Calculated properties

YGa2InN4 in Pmm2 by PET-OMat-S+D3(BJ) (machine-learned potential) => ΔE$_{f}$ -0.47 eV atom⁻¹
Fe$_{3}$Pt$_{2}$ in P4/mmm, ferromagnetic configuration by LDA (remark: doubtful: it includes the strain energy of another functional's geometry) => ΔE$_{f}$ -0.09 eV atom⁻¹